First-principles data

optB88-vdW gives MgAg2 [P63/mmc] a mean atomic volume of 20 Å3/atom.